DFT results

amorphous In-Ga-Zn oxide (In:Ga:Zn = 1:4:1), In atom (bonded to 5 O; 3.82 Å from the defect) at an O vacancy holding two H (charge 0; as two H on metals; the missing O was bonded to 1 In, 1 Ga and 2 Zn; nearest metals Zn at 1.9 Å, Zn at 2.0 Å, In at 2.2 Å, Ga at 2.3 Å and Ga at 3.6 Å); HSE06 on r2SCAN geometries (remark: such values missed their lab check, which had only other elements; a learned potential made the glass; includes a lasting rearrangement of the glass); quadrupole coupling C_Q of ¹¹⁵In: 124 MHz
amorphous multicomponent oxide with In, Ga and Zn cations in a mole ratio of 3:2:1, In atom (bonded to 6 O at 2.10 to 2.32 Å), melt-quench model no. 8, without defects; LAK on r2SCAN geometries (remark: such values missed their lab check, which had only other elements; a learned potential made the glass); quadrupole coupling C_Q of ¹¹⁵In: -159 MHz
amorphous In-Zn-O with In:Zn = 2:1, In atom (bonded to 6 O at 2.09 to 2.35 Å), melt-quench model no. 5, without defects; LAK on r2SCAN geometries (remark: such values missed their lab check, which had only other elements; a learned potential made the glass); quadrupole coupling C_Q of ¹¹⁵In: 158 MHz
amorphous In-Zn oxide (In:Zn = 5:1), In atom (bonded to 5 O at 2.06 to 2.23 Å), defect-free, quenched sample 3; r2SCAN with semicore states (remark: such values missed their lab check, which had only other elements; a learned potential made the glass); quadrupole coupling C_Q of ¹¹⁵In: 315 MHz
amorphous In-Ga-O with In:Ga = 3:1, In atom (bonded to 6 O and 1 H; to 6 O without the defect; 2.37 Å from the defect) at interstitial H (charge -1; as H on metal; nearest metals Ga at 1.6 Å, In at 2.4 Å, In at 3.1 Å, In at 3.3 Å and Ga at 3.6 Å); HSE06 on r2SCAN geometries (remark: such values missed their lab check, which had only other elements; a learned potential made the glass; usually not the lowest form at this charge; includes a lasting rearrangement of the glass); quadrupole coupling C_Q of ¹¹⁵In: -297 MHz
amorphous In-Ga-O with In:Ga = 2:1, In atom (bonded to 6 O; 2.93 Å from the defect) at interstitial H (charge -1; as a hydroxyl; nearest metals Ga at 2.5 Å, In at 2.5 Å, In at 2.9 Å, In at 2.9 Å and Ga at 2.9 Å); LAK on r2SCAN geometries (remark: such values missed their lab check, which had only other elements; a learned potential made the glass; metals trap two of the electrons, and in HSE06 such forms are almost never as stable as charge +1; includes a lasting rearrangement of the glass); quadrupole coupling C_Q of ¹¹⁵In: 259 MHz
amorphous In-Ga-Zn oxide (In:Ga:Zn = 3:1:1), In atom (bonded to 5 O; 3.00 Å from the defect) at interstitial H (charge -1; as a hydroxyl; nearest metals Zn at 2.4 Å, Zn at 2.7 Å, In at 2.7 Å, In at 2.9 Å and In at 2.9 Å); LAK on r2SCAN geometries (remark: such values missed their lab check, which had only other elements; a learned potential made the glass; metals trap two of the electrons, and in HSE06 such forms are almost never as stable as charge +1; includes a lasting rearrangement of the glass); quadrupole coupling C_Q of ¹¹⁵In: 292 MHz
amorphous In-Ga oxide (In:Ga = 1:1), In atom (bonded to 5 O at 2.09 to 2.16 Å), defect-free, quenched sample 8; LAK on r2SCAN geometries (remark: such values missed their lab check, which had only other elements; a learned potential made the glass); quadrupole coupling C_Q of ¹¹⁵In: 147 MHz
amorphous multicomponent oxide with In, Ga and Zn cations in a mole ratio of 2:1:3, In atom (bonded to 5 O; 3.01 Å from the defect) at interstitial H (charge -1; as H on metal; nearest metals In at 1.9 Å, In at 2.0 Å, In at 3.0 Å, Zn at 3.5 Å and Zn at 3.6 Å); DFT (r2SCAN) (remark: such values missed their lab check, which had only other elements; a learned potential made the glass; usually not the lowest form at this charge; includes a lasting rearrangement of the glass; the sign means little, as η is near 1); quadrupole coupling C_Q of ¹¹⁵In: -198 MHz; field-gradient asymmetry η: 0.94
amorphous In-Zn-O with In:Zn = 1:2, In atom (with a share of the trapped electrons; neighbours O at 2.21, 2.24, 2.31 and 2.33 Å; nearest metal In at 3.16 Å; 3.2 Å from the defect) at interstitial H (charge -1; as a hydroxyl; nearest metals Zn at 2.2 Å, Zn at 2.4 Å, Zn at 2.5 Å, Zn at 2.5 Å and Zn at 2.6 Å); HSE06 on r2SCAN geometries (remark: such values missed their lab check, which had only other elements; a learned potential made the glass; it may ionize in a larger cell; metals trap two of the electrons, and in HSE06 such forms are almost never as stable as charge +1; includes a lasting rearrangement of the glass); quadrupole coupling C_Q of ¹¹⁵In: 157 MHz; field-gradient asymmetry η: 0.75
amorphous In-Ga-Zn oxide (In:Ga:Zn = 1:2:1), In atom (bonded to 6 O; 3.93 Å from the defect) at an O vacancy holding two H (charge 0; as two H on metals; the missing O was bonded to 2 In, 1 Ga and 1 Zn; nearest metals Zn at 2.1 Å, In at 2.2 Å, Ga at 2.3 Å, In at 2.4 Å and In at 3.3 Å); LAK on r2SCAN geometries (remark: such values missed their lab check, which had only other elements; a learned potential made the glass; the sign means little, as η is near 1); quadrupole coupling C_Q of ¹¹⁵In: 225 MHz
amorphous multicomponent oxide with In, Ga and Zn cations in a mole ratio of 10:1:1, In atom (bonded to 6 O; 2.60 Å from the defect) at an O vacancy holding two H (charge +2; as one H on metal and a hydroxyl; the missing O was bonded to 2 In and 1 Ga; nearest metals Ga at 1.8 Å, In at 2.0 Å, In at 2.3 Å, In at 3.2 Å and In at 3.5 Å); LAK on r2SCAN geometries (remark: such values missed their lab check, which had only other elements; a learned potential made the glass); quadrupole coupling C_Q of ¹¹⁵In: -113 MHz
amorphous In-Ga-O with In:Ga = 1:2, In atom (bonded to 6 O at 2.12 to 2.38 Å), melt-quench model no. 3, without defects; r2SCAN with semicore states (remark: such values missed their lab check, which had only other elements; a learned potential made the glass; the sign means little, as η is near 1); quadrupole coupling C_Q of ¹¹⁵In: 150 MHz
amorphous multicomponent oxide with In, Ga and Zn cations in a mole ratio of 2:1:1, In atom (bonded to 5 O at 2.07 to 2.22 Å), melt-quench model no. 8, without defects; r2SCAN with semicore states (remark: such values missed their lab check, which had only other elements; a learned potential made the glass); quadrupole coupling C_Q of ¹¹⁵In: 183 MHz
amorphous In-Zn-O with In:Zn = 1:3, In atom (bonded to 4 O; 3.70 Å from the defect) at an O vacancy (charge +2; the missing O was bonded to 4 Zn; nearest metals Zn at 1.9 Å, Zn at 2.1 Å, Zn at 2.4 Å, Zn at 2.9 Å and Zn at 2.9 Å); HSE06 on r2SCAN geometries (remark: such values missed their lab check, which had only other elements; a learned potential made the glass); quadrupole coupling C_Q of ¹¹⁵In: -253 MHz
amorphous In2O3 (a-In2O3), In atom (bonded to 6 O; 3.48 Å from the defect) at an O vacancy holding two H (charge +2; as one H on metal and a hydroxyl; the missing O was bonded to 4 In; nearest metals In at 2.1 Å, In at 2.1 Å, In at 2.4 Å, In at 2.6 Å and In at 3.5 Å); LAK on r2SCAN geometries (remark: such values missed their lab check, which had only other elements; a learned potential made the glass); quadrupole coupling C_Q of ¹¹⁵In: 129 MHz
amorphous multicomponent oxide with In, Ga and Zn cations in a mole ratio of 2:1:2, In atom (bonded to 4 O and 1 H; to 6 O without the defect; 1.92 Å from the defect) at an O vacancy holding one H (charge -1; as H on metal; the missing O was bonded to 3 In and 1 Ga; nearest metals Ga at 1.8 Å, In at 2.2 Å, In at 2.4 Å, In at 2.5 Å and Ga at 3.4 Å); DFT (r2SCAN) (remark: such values missed their lab check, which had only other elements; a learned potential made the glass; it may ionize in a larger cell; metals trap two of the electrons, and in HSE06 such forms are almost never as stable as charge +1); quadrupole coupling C_Q of ¹¹⁵In: 237 MHz; field-gradient asymmetry η: 0.10
amorphous multicomponent oxide with In, Ga and Zn cations in a mole ratio of 5:1:3, In atom (bonded to 5 O; 3.73 Å from the defect) at an O vacancy holding one H (charge -1; as H on metal; the missing O was bonded to 2 In and 2 Zn; nearest metals In at 1.7 Å, In at 2.0 Å, Zn at 2.3 Å, Zn at 2.9 Å and Ga at 3.6 Å); LAK on r2SCAN geometries (remark: such values missed their lab check, which had only other elements; a learned potential made the glass; it may ionize in a larger cell; metals trap two of the electrons, and in HSE06 such forms are almost never as stable as charge +1); quadrupole coupling C_Q of ¹¹⁵In: 150 MHz